DFT results

Formula & Space group & Case & Theory & Remark & Result & measured \\
\hline
tetragonal AgO & #131 & biaxial ε$_{∥}$ = +1.5%, (001) plane & r2SCAN meta-GGA & without LO-TO splitting & highest zone-center phonon frequency 462 cm⁻¹ & - \\
tetragonal TaNb$_{2}$VO$_{10}$ & #81 & biaxial ε$_{∥}$ = -1.2%, (001) plane & DFT (PBE) & - & calculated band gap 2.24 eV & - \\
rhombohedral Fe$_{2}$OSe & #166 & - & r2SCAN meta-GGA & - & net magnetic moment 1.85 μB per atom & - \\
EuMnS2 & Pnma & - & PBE+U & - & net magnetic moment 0.00 μB per atom & - \\
orthorhombic Zr$_{3}$Ta$_{3}$Mo$_{2}$Si$_{4}$ & #38 & strained +3.6% in shear between [100] and [001] & revPBE & - & density of states within about 0.4 eV of the Fermi level 0.653 states/eV per atom & - \\
Cr3NbO7 & P-1 & - & PBE+U & - & net magnetic moment 0.82 μB per atom & - \\
GeSi9 & I-4 & - & GFN1-xTB (tight binding) & - & elastic constant C13 59.99 GPa; elastic constant C33 126.6 GPa; elastic constant C44 56.02 GPa; Poisson's ratio (Hill average) 0.267; Vickers hardness (empirical estimate) 6.865 GPa; longitudinal speed of sound in a polycrystal 7.666 km/s & - \\
tetragonal Na$_{3}$V$_{6}$N$_{11}$ & #100 & under 4 GPa & r2SCAN meta-GGA & - & hole mass (harmonic mean over directions) 1.542 m_e & - \\
rhombohedral MoSeTe & #160 & strained +1.5% in shear between [1$\bar{1}$00] and [0001] & PBE+D3(BJ) & - & static dielectric constant 17.9 & - \\
magnetite (Fe$_{3}$O$_{4}$) & - & [001] axis strained uniaxially by +2% & DFT (PBEsol) & - & density 5.417 g/cm³; mean distance to the nearest neighbour 1.906 Å; shortest distance from O to its first shell of neighbours 1.859 Å; longest distance from O to its first shell of neighbours 2.055 Å; mean transverse strain -0.732 % & unstrained Fe3O4 (spinel, Fd-3m): density = 5.24 g/cm³ (X-ray density) \\
hexagonal PdCo$_{5}$ & #187 & (11$\bar{2}$0)-plane biaxial strain: +2.4%, cell clamped out of plane & PET-OMat-S (machine-learned potential) & - & energy relative to the unstrained cell 16.73 meV/atom; mean in-plane stress, positive in tension 9.117 GPa & - \\
wurtzite ZnO & #186 & uniaxial strain ∥ [11$\bar{2}$0]: +2%, transverse dimensions constant & WC & - & calculated band gap 0.55 eV & unstrained ZnO (hexagonal, P63mc): band gap = 3.3 eV \\
cubic Cs$_{2}$CuF$_{6}$ & #225 & [111] axis strained uniaxially by -3% & r2SCAN+D3(BJ) & - & net magnetic moment 0.11 μB per atom & - \\
SrCo2Ge2 & I4/mmm & - & PET-OMat-S (machine-learned potential) & - & volume 17.9 Å³ per atom & - \\
PbTe & - & isolated sheet & LAK & - & electron affinity 3.08 eV & - \\
tetragonal Ta$_{3}$TiVC$_{5}$ & #107 & - & MACE-MPA-0 (machine-learned potential) & - & lowest optical phonon at the zone centre (negative if imaginary) 91.14 cm⁻¹ & - \\